Computed values

monoclinic Ag4CuAl3 [P2/m, #10], (110) facet, film 9.8 angstroms in thickness by GGA-PBEsol => surface energy 0.95 J/m2
orthorhombic AuCu4 [Immm, #71], (010) facet, film 5.3 angstroms in thickness by BEEF-vdW (remark: doubtful: it includes the strain energy of another functional's geometry) => surface energy 1.26 J/m2 [expt.: Cu0.8Au0.2 (alloy): mean surface energy = 1.16 J/m² (1123 K)]
tetragonal TiVAs [P4/nmm, #129], (101) facet, film 9.5 angstroms in thickness by GGA-PBEsol => surface energy 2.55 J/m2
hexagonal Mg3PdAl3Ge2 [P-62m, #189], (10-10) facet, film 11.7 angstroms in thickness by DFT-LDA (remark: doubtful: it includes the strain energy of another functional's geometry) => surface energy 1.02 J/m2
tetragonal Y2HfP3 [I4/mmm, #139], (001) facet, film 16.3 angstroms in thickness by GGA-PBEsol => surface energy 0.87 J/m2
LaNiCu2 [R3m], (11-20) surface, 8.2 Å film by optB86b-vdW (remark: doubtful: it includes the strain energy of another functional's geometry) => surface energy 1.47 J/m2
Zr3Ni2Si4 [C2/m], (110) surface, 10.8 Å film by r2SCAN+rVV10 => surface energy 2.17 J/m2
tetragonal Pd3CuIn2 [P4/mmm, #123], (101) facet, film 9.2 angstroms in thickness by HSE06 hybrid DFT (remark: doubtful: it includes the strain energy of another functional's geometry) => surface energy 1.38 J/m2